Simulation summary

Task: estimate the PBE0@PBE result for the sodium yttrium fluoride (11-20) surface (space group R-3m) (5.9 Å film).
Answer: electron affinity 1.4 eV

Task: estimate the r²SCAN result for a (11-20) thin film of ordered Cd₀.₂₅Zn₀.₇₅S (about 8 Å thick (on the ordered crystal's own axes)).
Answer: electron affinity 3.7 eV

Q: What does r²SCAN+D3(BJ) give for an ultrathin sheet of tetradymite-type Bi₂Se₂Te (2 layers)?
A: The electron affinity is 4.7 eV.

Task: estimate the HSE06@PBE result for an ultrathin sheet of boron nitride (space group P-6m2) (1 layer).
Answer: electron affinity 1.0 eV
In the lab, BN (cubic, F-43m) shows an electron affinity of -0.3 eV.

Q: What does RPBE give for a (001) thin film of titanium dioxide (about 9 Å thick)?
A: The electron affinity is 3.8 eV.

Q: What does HSE06@PBE give for the ordered In₀.₂₅Ga₀.₂₅Al₀.₅N (100) surface (space group I-4) (4.6 Å film)?
A: The electron affinity is 4.0 eV.

Task: estimate the DFT-LDA result for the ordered GaP₀.₂As₀.₄Sb₀.₄ (11-20) surface (space group R3m) (6.2 Å film).
Answer: electron affinity 4.8 eV

Task: estimate the revPBE result for the ordered CdSe₀.₅Te₀.₅ (11-20) surface (space group P3m1) (4.5 Å film).
Answer: electron affinity 3.3 eV

Q: What does GGA-PBEsol give for the GaAlO₃ (10-11) surface (space group R-3) (12.1 Å film)?
A: The electron affinity is 4.4 eV.

Q: What does rSCAN give for the (100) surface of HfO2 (space group P42/nmc) (5.3 Å film)?
A: The electron affinity is 1.9 eV.
In the lab, HfO2 (phase not stated) shows an electron affinity of 2.5 eV.

Task: estimate the MS2 result for the ordered In₀.₇₅Ga₀.₂₅P₀.₅As₀.₅ (010) surface (space group Cm) (6.2 Å film).
Answer: electron affinity 4.7 eV

Task: estimate the GGA-PBEsol result for the (001) surface of rock-salt AgCl (space group Fm-3m) (11.1 Å film).
Answer: electron affinity 4.6 eV
In the lab, AgCl (Fm-3m) shows an electron affinity of 3 eV.

Q: What does HSEsol give for the chalcopyrite copper indium diselenide (110) surface (4.1 Å film)?
A: The electron affinity is 4.0 eV.
When CuInSe2 (I-42d) is measured, the electron affinity is 4.6 eV.

Task: estimate the PBE+D3(BJ) result for a sheet of HfSSe (space group P21/m) (3 layers).
Answer: electron affinity 5.1 eV

Task: estimate the GGA-PBEsol result for the AgTlTe (010) surface (space group Pnma) (4.8 Å film).
Answer: electron affinity 3.6 eV

Q: What does GGA-PBEsol give for a (100) thin film of Ga₂Al₂P₃Cl₃ (about 10 Å thick (on the ordered crystal's own axes), with Sb for the outermost P)?
A: The electron affinity is 3.8 eV.